{"compound": "Se6 Sn2 V1", "space_group": "C2/m", "method": "MS-PBEl", "D(E) averaged from about 0.2 eV below to about 0.2 eV above EF [states/eV per atom]": 0.287, "spin polarisation near the Fermi level [%]": 68.55, "largest atomic spin magnetic moment [μ_B]": 1.448}
{"compound": "MnFe3Co2", "space_group": "Pm", "method": "r2SCAN", "D(E) averaged from about 0.2 eV below to about 0.2 eV above EF [states/eV per atom]": 0.521, "spin polarisation near the Fermi level [%]": -47.71, "largest atomic spin magnetic moment [μ_B]": 3.450}
{"compound": "La1 N4 Sr5", "space_group": "C2/m", "system": "biaxially strained by -0.5% in the (100) plane", "method": "r2SCAN", "remark": "doubtful: the average over energy may be far from the value at the Fermi level itself, and can even change the other way", "D(E) averaged from about 0.2 eV below to about 0.2 eV above EF [states/eV per atom]": 0.293}
{"compound": "Cu2 Ge1 Mg1 Te4", "space_group": "Amm2", "method": "optB88-vdW", "D(E) averaged from about 0.2 eV below to about 0.2 eV above EF [states/eV per atom]": 0.382}
{"compound": "Ni4BGe", "space_group": "P4/mmm", "method": "optB88-vdW", "D(E) averaged from about 0.2 eV below to about 0.2 eV above EF [states/eV per atom]": 0.444}
{"compound": "Al2 Ga6 Y1", "space_group": "P6/mmm", "method": "rSCAN", "remark": "doubtful: the k-mesh, or the interpolation on it, may be too coarse", "D(E) averaged from about 0.2 eV below to about 0.2 eV above EF [states/eV per atom]": 0.319}
{"compound": "Hf7 Mn2", "space_group": "C2/m", "method": "TM", "D(E) averaged from about 0.2 eV below to about 0.2 eV above EF [states/eV per atom]": 0.740}
{"compound": "Po1 Y1", "space_group": "Fm-3m", "method": "PBEsol", "D(E) averaged from about 0.2 eV below to about 0.2 eV above EF [states/eV per atom]": 0.644, "average vF [10⁵ m/s]": 7.141}